Simulation summary

DFT (r2SCAN) gives the P-C pair (P_Si–C_i) in 4H-SiC (4H polytype, charge -1, C1 but nearly Cs symmetry, local vibrational mode: the 2nd highest of 3, shared by the defect's C and P) a harmonic frequency ω of 1051 cm⁻¹, a harmonic vibrational wavenumber after ¹²C → ¹³C isotopic substitution of the defect's C of 1035 cm⁻¹ and a harmonic frequency with one ¹²C atom 1.45 Å from the defect's C replaced by ¹³C of 1036 cm⁻¹.
rev-vdW-DF2 gives the band of the skeletal bend at Al bonded to six O (mixed with the Al-O stretch of OH bonded to two Al and Mo; Al-O stretch of O bonded to two Al and Mo; one mode per cell) at the reacting site after the step O-H* + O-MoF5* → (O)2MoF4* + HF (earlier: MoF6 binds at O-H and loses F as HF) on hydroxylated α-Al2O3(0001), with 15.3 bridging OH per nm² (1.4 nm² cell) (remark: such values missed their lab check in r2SCAN+rVV10; the product may have lower forms; less sure, as it couples to atoms that were held) a harmonic frequency ω of 633 cm⁻¹.
HSE06 at r²SCAN's lattice predicts that Hf on Zr's site next to interstitial H in monoclinic ZrO2 in P21/c (charge +1, C1 symmetry, local vibrational mode: the 2nd highest of 2, a bend or wag of H across its bond to O) has a harmonic frequency ω of 969 cm⁻¹.
PBEsol at r²SCAN's lattice gives the Ge-C pair (Ge_Si–C_i) in Si (charge +1, Cs symmetry, local vibrational mode: the highest of 2) a harmonic wavenumber for a supercell of 64 lattice sites with single-k-point sampling of 839 cm⁻¹.
hybrid DFT (HSE06) predicts that the C-vacancy pair (C_S–V_S) in 2H-MoS2 (2H polytype, at the measured lattice, charge -2, C3v symmetry, local vibrational mode: the highest of 2, 2-fold degenerate) has a harmonic frequency ω of 701 cm⁻¹.
HSE06 at r²SCAN's lattice predicts that the Mg-Sc pair (Mg_Ga–Sc_Ga) in GaN (charge -1, Cs symmetry, local vibrational mode: the 2nd highest of 3, in a phonon gap) (remark: its lab check passed, but had no case like this) has a harmonic frequency ω of 374 cm⁻¹.
r²SCAN+rVV10 gives the band of the antisymmetric Mo-C stretch of C bonded to Mo and O (mixed with the skeletal bend at Mo bonded to five C and O; skeletal bend at C bonded to Mo and O; the lower in wavenumber of 2 such; one mode per cell) at the reacting site after the step Mo(CO)6 → Mo(CO)5* + CO on hydroxylated monoclinic HfO2(-111), with 2.3 terminal OH and 2.3 bridging OH per nm² (1.3 nm² cell) (remark: such values missed their lab check in r2SCAN+rVV10; the product may have lower forms) a harmonic frequency ω of 360 cm⁻¹ and a harmonic wavenumber after deuteration (H → D) of 359 cm⁻¹.
r²SCAN+rVV10 gives the band of the O-H stretch of OH bonded to Ga (one mode per cell) on a-InGaZnO4 with 6.9 surface OH sites per nm² (1.2 nm² cell) (remark: such values missed their lab check in r2SCAN+rVV10; one small patch, and a learned potential made the glass) a harmonic frequency ω of 3812 cm⁻¹, a 0→1 transition wavenumber (Morse oscillator estimate) of 3626 cm⁻¹ and a harmonic wavenumber after deuteration (H → D) of 2775 cm⁻¹.
DFT-PBEsol gives the band of the N-Si stretch of SiH3 bonded to N (mixed with the Si-N stretch of NH bonded to two Si; one mode per cell) at the reacting site after the step N-H* + SiH3(NiPr2) → N-SiH3* + HNiPr2 on β-Si3N4(0001) with 6.0 NH2/nm² and 6.0 NH/nm² (1.5 nm² cell) (remark: such values missed their lab check in r2SCAN+rVV10; the product may have lower forms) a harmonic frequency ω of 929 cm⁻¹.
ωB97X-D3(BJ) predicts that gaseous NbFCl2⁻ (quartet, anion of: dichlorofluoroniobium) has a harmonic vibrational wavenumber (mode 1 of 6, in increasing order) of 67 cm⁻¹, a harmonic vibrational wavenumber (mode 2 of 6, in increasing order) of 76 cm⁻¹, a harmonic vibrational wavenumber (mode 3 of 6, in increasing order) of 119 cm⁻¹, a harmonic vibrational wavenumber (mode 4 of 6, in increasing order) of 309 cm⁻¹, a harmonic vibrational wavenumber (mode 5 of 6, in increasing order) of 351 cm⁻¹ and a harmonic vibrational wavenumber (mode 6 of 6, in increasing order) of 570 cm⁻¹.
rev-vdW-DF2 gives the band of the bend of OH bonded to Ga and Si (one mode per cell) at the reacting site after the step O-H* + GaMe3 → O-GaMe2* + CH4 on α-cristobalite SiO2(101) slab bearing 4.9 single silanols (≡Si-OH) per square nanometer of surface (1.6 nm² cell) (remark: such values missed their lab check in r2SCAN+rVV10; the product may have lower forms) a harmonic frequency ω of 1073 cm⁻¹.
ωB97X-D3(BJ) gives gaseous HOCO⁻ (singlet, anion of: hydroxyformyl radical) a harmonic vibrational wavenumber (mode 1 of 6, in increasing order) of 589 cm⁻¹, a harmonic vibrational wavenumber (mode 2 of 6, in increasing order) of 657 cm⁻¹, a harmonic vibrational wavenumber (mode 3 of 6, in increasing order) of 749 cm⁻¹, a harmonic vibrational wavenumber (mode 4 of 6, in increasing order) of 1205 cm⁻¹, a harmonic vibrational wavenumber (mode 5 of 6, in increasing order) of 1619 cm⁻¹ and a harmonic vibrational wavenumber (mode 6 of 6, in increasing order) of 3591 cm⁻¹.
DFT-PBEsol gives the band of the O-H stretch of OH bonded to Si (4 modes per cell) on Si0.5Ge0.5(100), with OH on each dimer's Si and H on its Ge, on alternate sides of the row (1.2 nm² cell) (remark: one random arrangement of the alloy) an intensity-weighted band centre (harmonic) of 3694 cm⁻¹.
ωB97X-D3(BJ) gives gaseous NOI (name: iodooxonitrogen) a harmonic vibrational wavenumber (mode 1 of 3, in increasing order) of 259 cm⁻¹, a harmonic vibrational wavenumber (mode 2 of 3, in increasing order) of 545 cm⁻¹ and a harmonic vibrational wavenumber (mode 3 of 3, in increasing order) of 1896 cm⁻¹.
HSE06 at r²SCAN's lattice predicts that the P-vacancy pair (P_Si–V_Zr) in zircon (ZrSiO4) (charge -3, C2v symmetry, local vibrational mode: the 2nd highest of 2) (remark: its lab check passed, but had no case like this; may lie within the host's longitudinal optical band) has a harmonic frequency ω of 1150 cm⁻¹.
DFT-PBEsol gives the band of the Hf-N stretch of N bonded to two C and Hf (mixed with the rock of CH3 bonded to N; 2 modes per cell) at the reacting site after the step O-H* + Hf(NMe2)4 → O-Hf(NMe2)3* + HNMe2 on (2×1)-reconstructed Ge(100) surface with each dimer capped by one OH and one H and all OH on the same side of the row (1.3 nm² cell) (remark: the product may have lower forms) an intensity-weighted band centre (harmonic) of 500 cm⁻¹.
ωB97X-D3(BJ) predicts that gaseous CrBr2⁺ (quartet, cation of: chromium dibromide) has a harmonic vibrational wavenumber (mode 1 of 3, in increasing order) of 61 cm⁻¹, a harmonic vibrational wavenumber (mode 2 of 3, in increasing order) of 324 cm⁻¹ and a harmonic vibrational wavenumber (mode 3 of 3, in increasing order) of 450 cm⁻¹.
r²SCAN+rVV10 predicts that the band of the symmetric N-H stretch of weakly hydrogen-bonded NH2 bonded to Al (4 modes per cell) at the reacting site before the step N-H* + Hf(NMe2)4 → N-Hf(NMe2)3* + HNMe2 on NH2/H-terminated AlN(10-10) (one NH2 on each surface Al, one H on each surface N) (0.9 nm² cell) has an intensity-weighted band centre (harmonic) of 3446 cm⁻¹ and a harmonic wavenumber after deuteration (H → D) of 2497 cm⁻¹.
ωB97X-D3(BJ) predicts that gaseous COF2 (name: carbonyl fluoride) has a harmonic vibrational wavenumber (mode 1 of 6, in increasing order) of 582 cm⁻¹, a harmonic vibrational wavenumber (mode 2 of 6, in increasing order) of 624 cm⁻¹, a harmonic vibrational wavenumber (mode 3 of 6, in increasing order) of 791 cm⁻¹, a harmonic vibrational wavenumber (mode 4 of 6, in increasing order) of 989 cm⁻¹, a harmonic vibrational wavenumber (mode 5 of 6, in increasing order) of 1271 cm⁻¹ and a harmonic vibrational wavenumber (mode 6 of 6, in increasing order) of 1997 cm⁻¹.
ωB97X-D3(BJ) gives gaseous AsClBr⁺ (singlet, cation of: bromochloroarsenic) a harmonic vibrational wavenumber (mode 1 of 3, in increasing order) of 163 cm⁻¹, a harmonic vibrational wavenumber (mode 2 of 3, in increasing order) of 379 cm⁻¹ and a harmonic vibrational wavenumber (mode 3 of 3, in increasing order) of 508 cm⁻¹.
DFT (r2SCAN) predicts that Na on Cu's site next to interstitial H in Cu2O in Pn-3m (charge 0, C1 but nearly Cs symmetry, local vibrational mode: the 2nd highest of 3) has a harmonic frequency ω of 816 cm⁻¹.
DFT-PBEsol gives the band of the rock of GeH3 bonded to Si (mixed with the motion of the slab's own bonds; 4 modes per cell) at the reacting site after the step Ge2H6(g) → GeH3* + GeH3* (at the two atoms of one dimer (bare Si and bare Si)) on otherwise H-saturated 2×1 Si0.25Ge0.75(001) surface (2.5 nm² cell) (remark: the product may have lower forms) an intensity-weighted band centre (harmonic) of 448 cm⁻¹.
ωB97X-D3(BJ) predicts that gaseous SiHClBr⁻ (singlet, anion of: bromochlorosilyl radical) has a harmonic vibrational wavenumber (mode 1 of 6, in increasing order) of 127 cm⁻¹, a harmonic vibrational wavenumber (mode 2 of 6, in increasing order) of 318 cm⁻¹, a harmonic vibrational wavenumber (mode 3 of 6, in increasing order) of 406 cm⁻¹, a harmonic vibrational wavenumber (mode 4 of 6, in increasing order) of 732 cm⁻¹, a harmonic vibrational wavenumber (mode 5 of 6, in increasing order) of 770 cm⁻¹ and a harmonic vibrational wavenumber (mode 6 of 6, in increasing order) of 1991 cm⁻¹.